First-principles data

formula  space group  case  method  remark  result
NbH$_5$ → NbH$_4$ + H (gas phase)  -  -  r²SCAN-D4//ωB97X-D3(BJ)  not checked against measurements  bond dissociation energy at 0 K 2.39 eV
amorphous 3:1:1 indium-gallium-zinc oxide  -  O atom (bonded to 2 In and 1 Ga; 3.07 Å from the defect) at an O vacancy holding two H (charge +2; as one H on metal and a hydroxyl; the missing O was bonded to 2 In and 2 Zn; nearest metals In at 2.0 Å, Zn at 2.2 Å, In at 2.4 Å, Zn at 2.7 Å and Zn at 3.1 Å)  r2SCAN  not checked against measurements; a learned potential made the glass; without the cell's charged background, about 0.2 eV higher per unit of positive charge; with the core hole its sign may differ  initial-state O 1s binding-energy shift (relative to its element's mean in the defect-free film) 0.31 eV; initial-state O 1s binding-energy shift (relative to the same atom without the defect) 0.02 eV
clean (010) surface of β-Ga$_2$O$_3$  -  surface Ga atom (bonded to 3 O, and to C of the adsorbate; 0.1 Å below the adsorbate-free surface's top heavy atom) beside reacted hexafluoroacetylacetone (enol) (split into C5HF6O2 (on Ga and O) and H (on O)), surface concentration Γ = 0.73 nm⁻²  r²SCAN ΔSCF on r²SCAN+rVV10 geometries  its lab check passed, but had no case like this; the surface is metastable, as it has a lower form; other products may be lower  core-level Ga 2p3/2 binding-energy shift (relative to the substrate's own line) 0.32 eV; initial-state part of the Ga 2p3/2 shift (relative to the substrate's own line) 0.61 eV; final-state (screening) part of the Ga 2p3/2 shift (relative to the substrate's own line) -0.29 eV
electron-induced cleavage of a free Ge(SH)$_4$ molecule into neutral Ge(SH)$_3$, the SH⁺ fragment ion and 2 outgoing electrons  -  -  ωB97M-V//ωB97X-D3(BJ)  not checked against measurements  thermochemical threshold energy at 0 K 13.45 eV
CH$_3$CH(CH$_3$)CH$_2$C(CH$_3$)CH$_3$* → CH$_3$CH(CH$_3$)CHC(CH$_3$)CH$_3$* + H* on Ru(10-15)  -  -  r²SCAN+rVV10//rev-vdW-DF2  not checked against measurements  reaction energy (each species adsorbed separately) -0.71 eV
reaction Rh(C2H4)2(Cp)* → Rh(cyclo[CCHCHCHCH])(C2H4)2* + H* on Rh(111) precovered with 10.2 O per nm²  -  slab cell with a surface area of 1.57 nm²  RPBE//rev-vdW-DF2  includes a transfer of charge that depends on the cell, and is probably overstated; the reactant is unbound in this method, so this means little  activation barrier from the adsorbed reactant 0.92 eV
metathesis reaction Si(OCH$_3$)$_4$ + SiH$_2$Cl$_2$ → SiCl(OCH$_3$)$_3$ + SiH$_2$ClOCH$_3$ in the gas phase  -  -  r²SCAN-D4//ωB97X-D3(BJ)  not checked against measurements; part of the path wasn't followed, so the barrier may be higher  activation enthalpy at 298 K (from separated reactants, singlet path) 84.1 kJ/mol
CaF$_2$(111)  -  reaction Ca* + 2 F* + Hhfac(g) → Ca vacancy + CaF(hfac)(g) + HF(g) at a top Ca atom (originally bonded to 7 F), 1.52 nm² slab cell  HSE06-D3(BJ)//r²SCAN+rVV10  r2SCAN+rVV10 missed its lab check on which materials etch  overall reaction energy per atom removed 5.57 eV
zinc-blende SiGe  -  complex formed by a H interstitial and an O interstitial, an ordered alloy, charge +1, C1 symmetry, atom: the defect's O, with 1 H, 1 Si and 1 Ge as neighbours  r2SCAN  further local modes may be missing  on-site force constant (stiffest axis, with all other atoms held) 48.2 eV/Å²; on-site force constant (middle axis, with all other atoms held) 28.7 eV/Å²; on-site force constant (softest axis, with all other atoms held) 1.71 eV/Å²
vacuum-separated ZrO$_2$ (110) slab containing 8 cation planes and constructed from the tetragonal structure (space group P42/nmc)  -  reference cell for hkl: 3.6 × 3.6 × 5.2 Å, adsorbate loading per face: 2 H$_2$O per 26 Å²  LDA on r²SCAN+rVV10 geometries  not checked against measurements; sensitive to the arrangement of H  magnitude of the difference between its faces' vacuum levels 0.00 eV
wurtzite GaN  P63mc  Ta on Ga's site, charge +2, no free-carrier scattering, 1e20 defects/cm³, averaged over directions  HSE06 (partly with r²SCAN force constants) + T-matrix and Boltzmann transport  the same calculation in r2SCAN missed its lab check on dopants that give free carriers; the defect's scattering is probably a little low; from a small supercell, whose images affect the defect strongly  reduction of the lattice thermal conductivity at 300 K 57 %; added thermal resistivity at 300 K 5.6 m K/kW
few-layer MoS$_2$ (N = 3, stacking order AbA BcB CbC)  -  stacking listed bottom to top, anions in uppercase  HSE06-D3(BJ) on r²SCAN+rVV10 geometries  not checked against measurements  electrostatic potential step (vacuum above minus below) -50.9 mV; out-of-plane 2D polarization (positive upward) -0.451 pC/m
Mn substituting for one Mo atom 4.0 Å beneath the stepped Mo(321) surface  -  -  rev-vdW-DF2  its moment differs between functionals, so its structure may too  change in the slab's magnetic moment 2.1 μB
gaseous Mo(PF3)2⁺  -  sextet, cation of: bis(trifluorophosphine)molybdenum  r²SCAN-D4//ωB97X-D3(BJ)  the doublet is spin-contaminated, so the true gap may differ much; a ground state's spin is unsure  electronic energy of the doublet relative to the sextet 0.53 eV
4H-carborundum  -  substitutional Te on the C site, 4H polytype, quasi-cubic C site, charge q = 0, defect density 1 × 10²⁰ cm⁻³, orientation-averaged  HSE06 (partly with r²SCAN force constants) + T-matrix and Boltzmann transport  the same calculation in r2SCAN missed its lab check; from a small supercell, whose images affect the defect strongly  lattice thermal conductivity at 300 K (with only the defect's mass change) 158 W/(m K); lattice thermal conductivity at 300 K (with only the defect's force-constant change) 271 W/(m K)
gaseous IrMeCl  -  name: chloro(methyl)iridium  binary-encounter-Bethe (BEB) theory on Hartree-Fock orbitals with an ωB97M-V threshold  not checked against measurements; its ionization threshold is unsure; Hartree-Fock's electronic state may differ from DFT's; a ground state's spin is unsure  total electron-impact ionization cross section at 70 eV 12.0 Å²; total electron-impact ionization cross section at 100 eV 11.7 Å²; total electron-impact ionization cross section at 200 eV 9.27 Å²; total electron-impact ionization cross section at 500 eV 5.46 Å²; total electron-impact ionization cross section at 1000 eV 3.31 Å²
single Bi atom on suspended h-BN monolayer with a tetravacancy centred on one N whose 6 edge atoms are substituted by O  -  -  r²SCAN+rVV10  this method missed its lab check  binding energy (at its deepest site, against the free atom, positive if bound) 0.24 eV; energy relative to the free atom (at the transition state for passing through) 2.34 eV; energy relative to bulk Bi (at its deepest site) 2.31 eV; energy relative to bulk Bi (at the transition state for passing through) 4.89 eV; energy relative to an adatom on the pristine sheet (at its deepest site) -0.06 eV; energy relative to an adatom on the pristine sheet (at the transition state for passing through) 2.52 eV
Si dangling bond (backed by two N and one O) with P in place of the Si near the interface of Si4O5N2 on Si(001)  -  4.1 Å into the a-Si$_4$O$_5$N$_2$ from interface 1  r2SCAN  one site in one model; shallow levels aren't counted; includes a wider rearrangement of the stack  stable charge across the gap of Si 0.00 e
dissociative electron attachment to gas-phase ReH$_3$ yielding H⁻ and ReH$_2$  -  -  ωB97M-V//ωB97X-D3(BJ)  not checked against measurements; a ground state's spin is unsure  thermochemical threshold energy at 0 K 1.90 eV
BI$_3$ adsorbate on the (101) surface of α-cristobalite SiO$_2$ with a single silanol coverage of 4.9 per nm²  -  non-dissociative adsorption, θ = 0.61 nm⁻²  r²SCAN+rVV10  -  net Bader charge on the adsorbate 0.10 e; vacuum level shift on adsorption 0.35 eV
Cl-for-O substitution in amorphous In-Zn oxide with 5 In to every 1 Zn  -  -  DD-PBE0  a learned potential made the glass; not checked against measurements; the sites that gave a value needn't be typical  standard deviation over sites of the reaction energy of filling the O vacancy (from ½Cl2, charge +2 when empty and +1 when filled, Fermi level at the conduction band minimum) 0.40 eV; standard deviation over sites of the reaction energy of filling the O vacancy (from ½Cl2, charge 0 when empty and +1 when filled, Fermi level at the conduction band minimum) 0.80 eV
amorphous 1:1:4 indium-gallium-zinc oxide  -  Zn atom (bonded to 5 O; 3.96 Å from the defect) at an O vacancy holding one H (charge -1; as H on metal; the missing O was bonded to 1 In and 3 Zn; nearest metals Zn at 1.6 Å, Zn at 1.8 Å, In at 2.0 Å, Zn at 2.1 Å and Zn at 3.5 Å)  r2SCAN  such values missed their lab check; a learned potential made the glass; it may ionize in a larger cell; metals trap two of the electrons, and in HSE06 such forms are almost never as stable as charge +1  quadrupole coupling C_Q of ⁶⁷Zn 27.8 MHz; field-gradient asymmetry η 0.55
polar orthorhombic (Pca21) HfO2 with La on 18.8% of the cation sites and compensating vacancies on 4.69% of the O sites  -  stress-free, one quasi-random Hf26La6O61 cell  r²SCAN+rVV10  the polar phase is strongly distorted  volume per cation site 35.15 Å³; mean polar displacement of the anions from their fluorite sites 0.187 Å
gaseous GeEt2Cl2  -  name: dichlorodiethylgermane  ωB97X-D3(BJ)  -  Ge-C distance (center to ligand) 1.935 Å; Ge-Cl distance (center to ligand) 2.156 Å; C-Ge-C angle 118 degrees; C-Ge-Cl angle 108 degrees; Cl-Ge-Cl angle 106 degrees